Computed values

Within r²SCAN+rVV10, Sc/P co-doped tetragonal HfO2 (P42/nmc) with 3.12% Sc and 3.12% P on the cation sites (stress-free, one quasi-random Hf30ScPO64 cell) is found to have a volumetric mass density of 10.167 g/cm3.
Within r²SCAN+rVV10, 12.5 cat.% La-doped monoclinic (P21/c) HfO2 with charge-compensating vacancies on 3.12% of the oxygen sites and the dopants filling consecutive cation planes perpendicular to the c axis of the polar phase (stress-free, Hf28La4O62 cell) is found to have a volumetric mass density of 9.574 g/cm3 and an effective polar phonon wavenumber of 311 1/cm.
Antisite disorder in Cu2Al3 (P-3m1) (long-range order parameter 0.00, where 1 is ordered and 0 random) was studied in PBEsol (remark: the lattice partly rebuilt itself on relaxing; a cell changed shape, which a film might not allow; not fully relaxed), where its crystallographic density Dx equals 4.72 g/cm3 and its relative volume difference from the pristine crystal with the same number of sites (uncertain by 0.5 percentage points or more) equals 0.7 %.
Within r2SCAN, amorphous W39Si23N38 (remark: not checked against measurements; a learned potential made the glass) is found to have a density of 10.99 g/cm³ and a rough bulk modulus of 190 GPa.
Within PBEsol, randomly placed Ag atoms on Ni sites in NiSi (Pnma) (12.0 per 100 lattice sites, or 24% of the Ni sites) is found to have a crystallographic density Dx of 6.33 g/cm3 and a relative volume difference from the pristine crystal with the same number of sites (uncertain by 0.5 percentage points or more) of 9.2 %.
Within r²SCAN+rVV10, wz-Zn0.67Mg0.33O with Ti and compensating vacancies on 4.17% and 4.17% of the cation lattice sites, respectively (stress-free, one quasi-random Zn28Mg16Ti2O48 cell) is found to have a volumetric mass density of 4.607 g/cm3.
monoclinic (P21/c) Hf0.5Zr0.5O2 with Mg on 6.25% of the cation sites and Nb on 12.5% of the cation sites (stress-free, one quasi-random Hf13Zr13Nb4Mg2O64 cell) was studied in r²SCAN+rVV10, where its volumetric mass density equals 7.529 g/cm3 and its effective polar phonon wavenumber equals 342 1/cm.
Within PBEsol, gallium atoms randomly occupying rhodium lattice sites in Rh (Fm-3m) (12.0 per 100 lattice sites) is found to have a crystallographic density Dx of 12.2 g/cm3 and a relative volume difference from the pristine crystal with the same number of sites (uncertain by 0.5 percentage points or more) of 0.5 %.
Copper atoms randomly occupying zirconium lattice sites in ZrN (Fm-3m) (12.0 per 100 lattice sites, or 24% of the Zr sites) was studied in PBEsol (remark: the lattice partly rebuilt itself on relaxing; not fully relaxed), where its crystallographic density Dx equals 6.85 g/cm3 and its relative volume difference from the pristine crystal with the same number of sites (uncertain by 0.5 percentage points or more) equals 1.1 %.